Relaxed structures from a DFT study of atomic O adsorbed on Mo(321) precovered with 2.4 (Cp) per nm²

They can include metastable forms and reference structures, such as a clean host or a free molecule. Learned potentials proposed many of the starting structures, and made any amorphous part.

A slab (C20H20Mo99O), relaxed in rev-vdW-DF2 with the first 45 atoms held:
140
Lattice="13.6343 0 0 -5.9991 12.2436 0 0 0 25" pbc="T T F"
Mo 0 0 6
Mo 2.363 1.36 6
Mo 4.727 2.721 6
Mo 7.09 4.081 6
Mo 9.453 5.442 6
Mo -1.818 6.802 6
Mo 0.545 8.162 6
Mo 2.909 9.523 6
Mo 5.272 10.883 6
Mo 9.271 0.291 6.841
Mo 11.635 1.652 6.841
Mo 0.364 3.012 6.841
Mo 2.727 4.373 6.841
Mo 5.09 5.733 6.841
Mo 7.453 7.093 6.841
Mo -3.818 8.454 6.841
Mo -1.454 9.814 6.841
Mo 0.909 11.175 6.841
Mo 4.908 0.583 7.683
Mo 7.272 1.943 7.683
Mo 9.635 3.304 7.683
Mo -1.636 4.664 7.683
Mo 0.727 6.025 7.683
Mo 3.09 7.385 7.683
Mo 5.454 8.745 7.683
Mo 7.817 10.106 7.683
Mo -3.454 11.466 7.683
Mo 0.545 0.875 8.525
Mo 2.909 2.235 8.525
Mo 5.272 3.595 8.525
Mo 7.635 4.956 8.525
Mo 9.998 6.316 8.525
Mo -1.272 7.677 8.525
Mo 1.091 9.037 8.525
Mo 3.454 10.397 8.525
Mo 5.817 11.758 8.525
Mo 9.817 1.166 9.366
Mo 12.18 2.526 9.366
Mo 0.909 3.887 9.366
Mo 3.272 5.247 9.366
Mo 5.636 6.608 9.366
Mo 7.999 7.968 9.366
Mo -3.272 9.328 9.366
Mo -0.909 10.689 9.366
Mo 1.454 12.049 9.366
Mo 3.077 0.105 10.234
Mo 5.451 1.469 10.212
Mo 7.809 2.843 10.2
Mo 10.178 4.201 10.214
Mo -1.087 5.556 10.215
Mo 1.275 6.903 10.222
Mo 3.639 8.278 10.218
Mo 6 9.645 10.221
Mo -5.268 11.004 10.23
Mo 3.464 3.13 11.041
Mo 1.67 9.919 11.031
Mo 12.374 0.416 11.094
Mo 1.117 1.781 11.091
Mo 5.842 4.491 11.062
Mo 8.198 5.863 11.075
Mo -3.06 7.226 11.059
Mo -0.692 8.58 11.059
Mo 4.031 11.296 11.074
Mo 8.001 0.687 11.861
Mo 10.327 2.069 11.853
Mo -0.907 3.423 11.89
Mo 1.445 4.768 11.913
Mo 3.821 6.127 11.866
Mo 6.177 7.499 11.886
Mo 8.551 8.883 11.881
Mo -2.743 10.219 11.924
Mo -0.339 11.554 11.853
Mo 6.036 2.323 12.731
Mo 10.77 5.057 12.741
Mo 3.751 0.959 12.752
Mo 8.358 3.713 12.782
Mo -0.499 6.416 12.763
Mo 1.845 7.79 12.763
Mo 4.198 9.124 12.754
Mo 6.579 10.486 12.783
Mo -4.72 11.853 12.862
Mo 8.716 6.731 13.44
Mo -2.55 8.032 13.44
Mo 12.789 1.348 13.498
Mo 1.631 2.574 13.507
Mo 3.999 3.994 13.513
Mo -0.213 9.428 13.451
Mo 2.16 10.816 13.522
Mo 6.339 5.314 13.568
Mo 4.492 12.134 13.569
Mo 10.88 2.953 14.205
Mo 6.752 8.353 14.211
Mo -2.093 11.075 14.236
Mo 6.231 0.109 14.323
Mo 8.541 1.58 14.292
Mo 2.056 5.544 14.293
Mo 4.375 7.005 14.273
O 0.894 0.934 14.439
Mo -0.409 4.306 14.475
Mo -4.53 9.6 14.476
C 5.22 4.336 15.559
C 3.304 11.152 15.601
H 5.757 3.423 15.825
C 3.739 4.407 15.79
C 1.822 11.232 15.805
C 5.777 5.652 15.916
H 3.835 10.235 15.864
C 9.862 0.22 15.96
H -2.037 6.359 15.992
C 7.532 0.397 16.234
C -1.397 5.508 16.207
C 3.453 5.813 16.226
H 6.815 5.785 16.232
H -5.561 11.814 16.192
H 10.9 0.357 16.271
H 3.291 3.561 16.322
C -1.838 4.141 16.303
H 1.33 10.394 16.308
C -3.617 10.687 16.3
C -5.045 10.868 16.323
C 8.806 1.086 16.43
H 10.738 3.836 16.399
C 4.719 6.505 16.41
H -2.874 11.508 16.375
C 0.005 5.539 16.458
H 0.595 6.453 16.525
C -3.346 9.291 16.538
C 7.992 9.585 16.534
C -0.69 3.343 16.649
H -2.36 8.844 16.642
C 0.436 4.197 16.736
C 9.045 8.621 16.668
H 6.927 9.404 16.713
H -0.684 2.268 16.817
H 8.918 7.556 16.848
H 6.677 0.642 16.881
H 2.628 6.063 16.899
H 1.434 3.883 17.025
H 8.949 1.938 17.097
H 4.864 7.355 17.078

A slab (C20H20Mo99O), relaxed in rev-vdW-DF2 with the first 45 atoms held:
140
Lattice="13.6343 0 0 -5.9991 12.2436 0 0 0 25" pbc="T T F"
Mo 0 0 6
Mo 2.363 1.36 6
Mo 4.727 2.721 6
Mo 7.09 4.081 6
Mo 9.453 5.442 6
Mo -1.818 6.802 6
Mo 0.545 8.162 6
Mo 2.909 9.523 6
Mo 5.272 10.883 6
Mo 9.271 0.291 6.841
Mo 11.635 1.652 6.841
Mo 0.364 3.012 6.841
Mo 2.727 4.373 6.841
Mo 5.09 5.733 6.841
Mo 7.453 7.093 6.841
Mo -3.818 8.454 6.841
Mo -1.454 9.814 6.841
Mo 0.909 11.175 6.841
Mo 4.908 0.583 7.683
Mo 7.272 1.943 7.683
Mo 9.635 3.304 7.683
Mo -1.636 4.664 7.683
Mo 0.727 6.025 7.683
Mo 3.09 7.385 7.683
Mo 5.454 8.745 7.683
Mo 7.817 10.106 7.683
Mo -3.454 11.466 7.683
Mo 0.545 0.875 8.525
Mo 2.909 2.235 8.525
Mo 5.272 3.595 8.525
Mo 7.635 4.956 8.525
Mo 9.998 6.316 8.525
Mo -1.272 7.677 8.525
Mo 1.091 9.037 8.525
Mo 3.454 10.397 8.525
Mo 5.817 11.758 8.525
Mo 9.817 1.166 9.366
Mo 12.18 2.526 9.366
Mo 0.909 3.887 9.366
Mo 3.272 5.247 9.366
Mo 5.636 6.608 9.366
Mo 7.999 7.968 9.366
Mo -3.272 9.328 9.366
Mo -0.909 10.689 9.366
Mo 1.454 12.049 9.366
Mo 3.077 0.106 10.234
Mo 5.451 1.47 10.211
Mo 7.809 2.843 10.2
Mo 10.178 4.202 10.214
Mo -1.088 5.556 10.215
Mo 1.274 6.903 10.222
Mo 3.639 8.279 10.217
Mo 6 9.646 10.221
Mo -5.268 11.004 10.23
Mo 3.464 3.131 11.042
Mo 1.67 9.92 11.03
Mo 12.374 0.416 11.094
Mo 1.117 1.781 11.091
Mo 5.842 4.492 11.063
Mo 8.198 5.863 11.075
Mo -3.061 7.226 11.059
Mo -0.692 8.58 11.059
Mo 4.031 11.297 11.074
Mo 8 0.688 11.861
Mo 10.325 2.069 11.851
Mo -0.907 3.424 11.891
Mo 1.445 4.768 11.912
Mo 3.82 6.127 11.865
Mo 6.177 7.5 11.885
Mo 8.551 8.883 11.881
Mo -2.743 10.219 11.924
Mo -0.339 11.555 11.853
Mo 6.036 2.324 12.732
Mo 10.771 5.057 12.744
Mo 3.751 0.96 12.753
Mo 8.357 3.713 12.783
Mo -0.499 6.417 12.764
Mo 1.844 7.792 12.76
Mo 4.198 9.126 12.752
Mo 6.579 10.487 12.782
Mo -4.72 11.854 12.861
Mo 8.716 6.732 13.441
Mo -2.55 8.033 13.441
Mo 12.789 1.349 13.497
Mo 1.629 2.575 13.507
Mo 3.999 3.994 13.516
Mo -0.214 9.429 13.452
Mo 2.16 10.817 13.522
Mo 6.338 5.315 13.57
Mo 4.491 12.136 13.569
Mo 10.881 2.954 14.205
Mo 6.752 8.354 14.21
Mo -2.093 11.075 14.236
Mo 6.231 0.11 14.323
Mo 8.54 1.581 14.293
Mo 2.057 5.54 14.291
Mo 4.374 7.01 14.268
O 0.894 0.935 14.437
Mo -0.406 4.309 14.479
Mo -4.531 9.601 14.476
C 5.213 4.353 15.566
C 3.305 11.152 15.601
H 5.749 3.441 15.839
C 3.731 4.424 15.791
C 1.822 11.229 15.804
C 5.769 5.67 15.921
H 3.837 10.235 15.863
C 9.86 0.221 15.96
H -2.177 6.248 16.001
C 7.529 0.392 16.235
C -1.469 5.453 16.221
C 3.444 5.835 16.218
H 6.806 5.804 16.239
H -5.535 11.833 16.187
H 10.898 0.36 16.272
H 3.285 3.581 16.328
C -1.799 4.052 16.314
H 1.332 10.389 16.305
C -3.607 10.678 16.298
C -5.033 10.88 16.321
C 8.802 1.084 16.431
H 10.806 3.664 16.436
C 4.71 6.526 16.408
H -2.853 11.489 16.378
C -0.076 5.597 16.466
H 0.45 6.55 16.506
C -3.357 9.278 16.538
C 7.985 9.606 16.535
H -2.377 8.816 16.642
C -0.588 3.349 16.65
C 0.464 4.295 16.737
C 9.024 8.627 16.671
H 6.917 9.441 16.709
H -0.492 2.278 16.812
H 6.675 0.635 16.882
H 2.609 6.096 16.875
H 8.88 7.564 16.855
H 1.481 4.064 17.036
H 8.942 1.935 17.099
H 4.853 7.38 17.071

A slab (C20H20Mo99O), relaxed in rev-vdW-DF2 with the first 45 atoms held:
140
Lattice="13.6343 0 0 -5.9991 12.2436 0 0 0 25" pbc="T T F"
Mo 0 0 6
Mo 2.363 1.36 6
Mo 4.727 2.721 6
Mo 7.09 4.081 6
Mo 9.453 5.442 6
Mo -1.818 6.802 6
Mo 0.545 8.162 6
Mo 2.909 9.523 6
Mo 5.272 10.883 6
Mo 9.271 0.291 6.841
Mo 11.635 1.652 6.841
Mo 0.364 3.012 6.841
Mo 2.727 4.373 6.841
Mo 5.09 5.733 6.841
Mo 7.453 7.093 6.841
Mo -3.818 8.454 6.841
Mo -1.454 9.814 6.841
Mo 0.909 11.175 6.841
Mo 4.908 0.583 7.683
Mo 7.272 1.943 7.683
Mo 9.635 3.304 7.683
Mo -1.636 4.664 7.683
Mo 0.727 6.025 7.683
Mo 3.09 7.385 7.683
Mo 5.454 8.745 7.683
Mo 7.817 10.106 7.683
Mo -3.454 11.466 7.683
Mo 0.545 0.875 8.525
Mo 2.909 2.235 8.525
Mo 5.272 3.595 8.525
Mo 7.635 4.956 8.525
Mo 9.998 6.316 8.525
Mo -1.272 7.677 8.525
Mo 1.091 9.037 8.525
Mo 3.454 10.397 8.525
Mo 5.817 11.758 8.525
Mo 9.817 1.166 9.366
Mo 12.18 2.526 9.366
Mo 0.909 3.887 9.366
Mo 3.272 5.247 9.366
Mo 5.636 6.608 9.366
Mo 7.999 7.968 9.366
Mo -3.272 9.328 9.366
Mo -0.909 10.689 9.366
Mo 1.454 12.049 9.366
Mo 3.089 0.123 10.214
Mo 5.449 1.482 10.248
Mo 7.806 2.825 10.229
Mo 10.171 4.198 10.217
Mo -1.098 5.555 10.213
Mo 1.263 6.915 10.213
Mo 3.638 8.269 10.225
Mo 6.007 9.633 10.216
Mo -5.267 11.009 10.209
Mo 8.209 5.852 11.033
Mo 4.019 11.29 11.024
Mo 12.386 0.41 11.066
Mo 1.114 1.781 11.088
Mo 3.483 3.135 11.07
Mo 5.833 4.503 11.081
Mo -3.063 7.217 11.064
Mo -0.721 8.572 11.069
Mo 1.664 9.932 11.057
Mo -0.364 11.557 11.849
Mo 8.015 0.669 11.881
Mo 10.361 2.046 11.866
Mo -0.929 3.416 11.868
Mo 1.452 4.785 11.886
Mo 3.766 6.137 11.876
Mo 6.173 7.48 11.89
Mo 8.549 8.85 11.86
Mo -2.74 10.243 11.884
Mo 10.739 5.055 12.742
Mo 4.22 9.118 12.725
Mo 6.577 10.469 12.737
Mo 6.045 2.349 12.836
Mo 8.389 3.716 12.752
Mo -0.51 6.402 12.774
Mo 1.826 7.772 12.765
Mo -4.741 11.867 12.781
Mo 3.68 0.973 12.856
Mo 1.545 2.67 13.448
Mo 6.345 5.375 13.418
Mo -0.202 9.42 13.43
Mo 3.963 3.999 13.476
Mo 8.708 6.771 13.539
Mo 2.157 10.749 13.475
Mo 4.527 12.178 13.519
Mo 12.856 1.242 13.585
Mo -2.584 8.075 13.563
Mo -0.365 4.293 14.226
Mo 6.314 0.021 14.296
Mo 8.621 1.476 14.309
Mo 10.914 2.941 14.286
Mo 4.369 6.991 14.331
Mo -4.526 9.776 14.3
Mo -2.205 11.147 14.287
Mo 6.79 8.319 14.385
Mo 1.974 5.614 14.488
C 4.69 2.312 14.915
C 3.787 1.107 15.236
H 4.22 3.28 15.338
C 11.693 0.25 15.6
C 5.997 2.04 15.578
C 9.911 7.098 15.608
H 2.818 1.372 15.695
O 5.417 7.801 15.706
C 10.21 0.317 15.805
H 6.715 2.844 15.771
C 8.441 7.221 15.845
H 10.425 6.17 15.863
C -3.123 8.4 15.933
H 6.233 11.58 15.859
C 4.674 0.159 16.022
C 12.242 1.563 15.967
H 0.289 7.556 16.107
C 9.914 1.724 16.228
H -2.075 8.521 16.215
C 5.92 0.836 16.343
H -0.356 1.702 16.286
C 1.005 6.759 16.288
C 8.2 8.635 16.275
H 3.729 11.72 16.314
C 11.179 2.421 16.431
C 0.694 5.359 16.408
H 7.922 6.402 16.352
C -4.146 9.296 16.43
C 2.409 6.917 16.459
H 2.94 7.868 16.502
H -0.32 4.951 16.561
C 1.929 4.667 16.672
C 2.978 5.623 16.7
H -1.738 11.676 16.74
H 2.032 3.598 16.849
H 9.057 1.971 16.871
H 4.025 5.423 16.918
H 7.362 8.906 16.923
H 6.612 0.542 17.132
H 11.312 3.273 17.099
H -3.964 10.133 17.106

A slab (C20H20Mo99O), relaxed in rev-vdW-DF2 with the first 45 atoms held:
140
Lattice="13.6343 0 0 -5.9991 12.2436 0 0 0 25" pbc="T T F"
Mo 0 0 6
Mo 2.363 1.36 6
Mo 4.727 2.721 6
Mo 7.09 4.081 6
Mo 9.453 5.442 6
Mo -1.818 6.802 6
Mo 0.545 8.162 6
Mo 2.909 9.523 6
Mo 5.272 10.883 6
Mo 9.271 0.291 6.841
Mo 11.635 1.652 6.841
Mo 0.364 3.012 6.841
Mo 2.727 4.373 6.841
Mo 5.09 5.733 6.841
Mo 7.453 7.093 6.841
Mo -3.818 8.454 6.841
Mo -1.454 9.814 6.841
Mo 0.909 11.175 6.841
Mo 4.908 0.583 7.683
Mo 7.272 1.943 7.683
Mo 9.635 3.304 7.683
Mo -1.636 4.664 7.683
Mo 0.727 6.025 7.683
Mo 3.09 7.385 7.683
Mo 5.454 8.745 7.683
Mo 7.817 10.106 7.683
Mo -3.454 11.466 7.683
Mo 0.545 0.875 8.525
Mo 2.909 2.235 8.525
Mo 5.272 3.595 8.525
Mo 7.635 4.956 8.525
Mo 9.998 6.316 8.525
Mo -1.272 7.677 8.525
Mo 1.091 9.037 8.525
Mo 3.454 10.397 8.525
Mo 5.817 11.758 8.525
Mo 9.817 1.166 9.366
Mo 12.18 2.526 9.366
Mo 0.909 3.887 9.366
Mo 3.272 5.247 9.366
Mo 5.636 6.608 9.366
Mo 7.999 7.968 9.366
Mo -3.272 9.328 9.366
Mo -0.909 10.689 9.366
Mo 1.454 12.049 9.366
Mo 3.083 0.105 10.233
Mo 5.457 1.47 10.217
Mo 7.809 2.838 10.203
Mo 10.182 4.204 10.207
Mo -1.085 5.558 10.217
Mo 1.274 6.906 10.226
Mo 3.638 8.278 10.215
Mo 5.998 9.645 10.219
Mo -5.267 11.005 10.225
Mo 3.465 3.13 11.043
Mo 1.673 9.929 11.049
Mo 12.37 0.416 11.099
Mo 1.118 1.78 11.091
Mo 5.833 4.495 11.061
Mo 8.195 5.865 11.069
Mo -3.059 7.228 11.059
Mo -0.69 8.583 11.061
Mo 4.022 11.301 11.092
Mo 10.337 2.083 11.835
Mo 8.011 0.712 11.883
Mo -0.906 3.424 11.895
Mo 1.446 4.76 11.912
Mo 3.819 6.125 11.863
Mo 6.179 7.498 11.879
Mo 8.553 8.889 11.879
Mo -2.741 10.225 11.922
Mo -0.317 11.563 11.883
Mo 6.025 2.341 12.74
Mo 8.354 3.744 12.749
Mo 10.767 5.06 12.739
Mo 4.198 9.11 12.742
Mo 3.744 0.966 12.753
Mo -0.504 6.415 12.769
Mo 1.843 7.77 12.754
Mo 6.584 10.487 12.77
Mo -4.725 11.86 12.857
Mo 8.716 6.743 13.44
Mo -2.55 8.037 13.439
Mo -0.217 9.408 13.445
Mo 12.776 1.342 13.51
Mo 1.629 2.568 13.511
Mo 3.998 3.987 13.525
Mo 6.338 5.319 13.567
Mo 2.175 10.739 13.587
Mo 4.496 12.169 13.612
Mo 8.532 1.521 14.216
Mo 10.86 2.939 14.201
Mo 6.761 8.352 14.203
Mo -2.114 11.085 14.226
Mo 6.213 0.15 14.315
Mo 2.05 5.534 14.291
Mo 4.379 7.004 14.262
O 0.887 0.932 14.441
Mo -0.409 4.307 14.477
Mo -4.528 9.619 14.477
C 5.215 4.373 15.572
C 3.753 11.038 15.626
H 5.754 3.463 15.843
C 3.732 4.438 15.797
C 2.539 10.276 15.793
H 4.734 10.575 15.757
C 9.481 0.216 15.907
C 5.767 5.692 15.925
H -2.158 6.265 16.002
H 2.491 9.201 15.955
C 1.462 11.199 15.993
C 7.987 0.338 16.124
C -1.465 5.457 16.22
C 3.439 5.85 16.218
H 6.803 5.831 16.244
H 7.872 11.753 16.156
H 3.29 3.597 16.339
C -1.816 4.061 16.307
C -3.719 10.822 16.296
C -5.157 10.863 16.299
H -3.067 11.714 16.326
H 10.782 3.688 16.427
C 4.704 6.546 16.406
H 0.51 10.874 16.428
C -0.07 5.578 16.469
H 0.468 6.524 16.52
C 8.003 9.529 16.522
H 10.162 0.772 16.559
C -0.616 3.338 16.643
C -3.316 9.464 16.553
C 0.45 4.267 16.736
C 9.146 8.674 16.673
H -2.293 9.112 16.67
H 6.963 9.25 16.724
H -0.539 2.265 16.799
H 7.636 0.973 16.946
H 2.605 6.106 16.879
H 9.12 7.604 16.863
H 1.464 4.021 17.035
H 4.842 7.404 17.067

A slab (C20H20Mo99), relaxed in rev-vdW-DF2 with the first 45 atoms held:
139
Lattice="13.6343 0 0 -5.9991 12.2436 0 0 0 25" pbc="T T F"
Mo 0 0 6
Mo 2.363 1.36 6
Mo 4.727 2.721 6
Mo 7.09 4.081 6
Mo 9.453 5.442 6
Mo -1.818 6.802 6
Mo 0.545 8.162 6
Mo 2.909 9.523 6
Mo 5.272 10.883 6
Mo 9.271 0.291 6.841
Mo 11.635 1.652 6.841
Mo 0.364 3.012 6.841
Mo 2.727 4.373 6.841
Mo 5.09 5.733 6.841
Mo 7.453 7.093 6.841
Mo -3.818 8.454 6.841
Mo -1.454 9.814 6.841
Mo 0.909 11.175 6.841
Mo 4.908 0.583 7.683
Mo 7.272 1.943 7.683
Mo 9.635 3.304 7.683
Mo -1.636 4.664 7.683
Mo 0.727 6.025 7.683
Mo 3.09 7.385 7.683
Mo 5.454 8.745 7.683
Mo 7.817 10.106 7.683
Mo -3.454 11.466 7.683
Mo 0.545 0.875 8.525
Mo 2.909 2.235 8.525
Mo 5.272 3.595 8.525
Mo 7.635 4.956 8.525
Mo 9.998 6.316 8.525
Mo -1.272 7.677 8.525
Mo 1.091 9.037 8.525
Mo 3.454 10.397 8.525
Mo 5.817 11.758 8.525
Mo 9.817 1.166 9.366
Mo 12.18 2.526 9.366
Mo 0.909 3.887 9.366
Mo 3.272 5.247 9.366
Mo 5.636 6.608 9.366
Mo 7.999 7.968 9.366
Mo -3.272 9.328 9.366
Mo -0.909 10.689 9.366
Mo 1.454 12.049 9.366
Mo 3.09 0.113 10.225
Mo 5.451 1.473 10.217
Mo 7.817 2.844 10.206
Mo 10.177 4.203 10.22
Mo -1.083 5.556 10.226
Mo 1.274 6.91 10.225
Mo 3.637 8.279 10.216
Mo 5.997 9.644 10.22
Mo -5.272 10.999 10.23
Mo 3.468 3.132 11.033
Mo 1.664 9.926 11.033
Mo 12.37 0.42 11.085
Mo 1.119 1.779 11.073
Mo 5.843 4.492 11.065
Mo 8.198 5.861 11.081
Mo -3.061 7.223 11.064
Mo -0.698 8.583 11.066
Mo 4.025 11.298 11.072
Mo 7.996 0.692 11.864
Mo 10.342 2.059 11.866
Mo -0.917 3.42 11.885
Mo 1.445 4.758 11.924
Mo 3.818 6.129 11.865
Mo 6.174 7.501 11.894
Mo 8.545 8.865 11.881
Mo -2.748 10.22 11.918
Mo -0.349 11.565 11.862
Mo 6.022 2.321 12.727
Mo 3.674 0.974 12.769
Mo 8.357 3.712 12.79
Mo 10.776 5.053 12.761
Mo -0.51 6.412 12.773
Mo 1.839 7.792 12.767
Mo 4.194 9.133 12.751
Mo 6.576 10.498 12.783
Mo -4.732 11.864 12.765
Mo 1.593 2.609 13.447
Mo 8.722 6.739 13.446
Mo -2.568 8.054 13.449
Mo 12.88 1.31 13.457
Mo 3.996 4.009 13.519
Mo -0.225 9.426 13.456
Mo 2.158 10.825 13.522
Mo 6.328 5.316 13.57
Mo 4.493 12.136 13.566
Mo 10.903 2.927 14.196
Mo 6.744 8.351 14.212
Mo -2.11 11.079 14.232
Mo 6.218 0.117 14.315
Mo 8.534 1.589 14.29
Mo 2.061 5.59 14.3
Mo 4.371 7.021 14.28
Mo -0.403 4.265 14.493
Mo -4.577 9.673 14.462
C 5.213 4.352 15.562
C 3.308 11.174 15.598
H 5.752 3.44 15.827
C 3.734 4.422 15.794
C 1.825 11.244 15.803
C 5.771 5.67 15.918
H 3.842 10.258 15.865
C 9.857 0.246 15.958
H -2.13 6.245 15.986
H -5.135 12.174 16.104
C 7.526 0.405 16.233
C -1.44 5.438 16.217
C 3.447 5.828 16.23
H 6.809 5.8 16.235
H 10.894 0.391 16.273
H 3.283 3.573 16.317
C -1.802 4.048 16.332
H 1.339 10.402 16.307
C -3.519 10.612 16.272
C -4.863 11.134 16.266
C 8.793 1.102 16.431
H 10.794 3.683 16.441
C 4.713 6.523 16.414
H -2.598 11.23 16.398
C -0.043 5.553 16.466
H 0.5 6.497 16.508
C 7.881 10.049 16.498
C -3.599 9.198 16.552
H 6.796 10.126 16.58
C -0.611 3.323 16.691
H -2.751 8.535 16.702
C 8.659 8.859 16.678
C 0.463 4.243 16.762
H 6.666 0.648 16.873
H -0.549 2.256 16.887
H 2.617 6.083 16.896
H 8.269 7.871 16.92
H 8.928 1.961 17.089
H 1.478 3.994 17.055
H 4.858 7.369 17.087
